DFT results

- InGaZnO4 (amorphous, quench rate = 270 K/ps), Ga atom (neighbours O at 1.84, 1.86, 1.87 and 1.97 Å; nearest metal Zn at 2.90 Å; 1.86 Å from the defect) at an O vacancy (charge +1; the missing O was bonded to 2 In, 1 Ga and 1 Zn; nearest metals Ga at 1.9 Å, Zn at 2.0 Å, In at 2.2 Å, In at 2.3 Å and In at 3.7 Å): LAK on r2SCAN geometries (remark: not checked against measurements; a learned potential made the glass; it may ionize in a larger cell; the isotropic part lacks core polarization; this form is never the stable one in HSE06) ⁶⁹Ga isotropic HFC constant 228 MHz, smallest-magnitude ⁶⁹Ga A-tensor principal value 218 MHz, principal ⁶⁹Ga HFCC (middle in magnitude) 218 MHz, ⁶⁹Ga hyperfine principal value (largest in magnitude) 247 MHz
- a-GaZnO (Ga:Zn = 5:1), Ga atom (neighbours O at 1.82, 1.90, 1.91 and 1.92 Å; nearest metal Ga at 3.04 Å; 1.59 Å from the defect) at an O vacancy (charge +1; the missing O was bonded to 3 Ga; nearest metals Ga at 1.6 Å, Ga at 2.0 Å, Ga at 2.1 Å, Zn at 3.1 Å and Ga at 3.1 Å): HSE06 on r2SCAN geometries (remark: not checked against measurements; a learned potential made the glass; this method's Ga and In couplings were 30 to 70% too small in two measured radicals; the isotropic part lacks core polarization; this form is never the stable one in HSE06) ⁶⁹Ga isotropic HFC constant 121 MHz, smallest-magnitude ⁶⁹Ga A-tensor principal value 110 MHz, principal ⁶⁹Ga HFCC (middle in magnitude) 112 MHz, ⁶⁹Ga hyperfine principal value (largest in magnitude) 142 MHz
- amorphous Ga2O3, Ga atom (neighbours O at 1.86, 1.88, 1.91, 1.99 and 2.06 Å; nearest metal Ga at 2.95 Å; 4.65 Å from the defect) at an O vacancy (charge +1; the missing O was bonded to 3 Ga; nearest metals Ga at 1.7 Å, Ga at 2.0 Å, Ga at 2.3 Å, Ga at 3.3 Å and Ga at 3.3 Å): DFT-r2SCAN (remark: not checked against measurements; a learned potential made the glass; this method's Ga and In couplings were 30 to 70% too small in two measured radicals; the isotropic part lacks core polarization; this form is never the stable one in HSE06) ⁶⁹Ga isotropic HFC constant 67.1 MHz, smallest-magnitude ⁶⁹Ga A-tensor principal value 64.7 MHz, principal ⁶⁹Ga HFCC (middle in magnitude) 65.0 MHz, ⁶⁹Ga hyperfine principal value (largest in magnitude) 71.7 MHz
- a-GaZnO (Ga:Zn = 2:1), Ga atom (neighbours O at 1.83, 1.83, 1.87 and 1.87 Å; nearest metal Ga at 2.94 Å; 2.49 Å from the defect) at an O vacancy holding two H (charge +1; as two H on metals; the missing O was bonded to 2 Ga and 2 Zn; nearest metals Ga at 2.2 Å, Zn at 2.4 Å, Ga at 2.4 Å, Zn at 2.6 Å and Ga at 3.6 Å): HSE06 on r2SCAN geometries (remark: a learned potential made the glass; this method's Ga and In couplings were 30 to 70% too small in two measured radicals; the isotropic part lacks core polarization; this form is never the stable one in HSE06) ⁶⁹Ga isotropic HFC constant -31.4 MHz, smallest-magnitude ⁶⁹Ga A-tensor principal value -30.8 MHz, principal ⁶⁹Ga HFCC (middle in magnitude) -31.4 MHz, ⁶⁹Ga hyperfine principal value (largest in magnitude) -31.9 MHz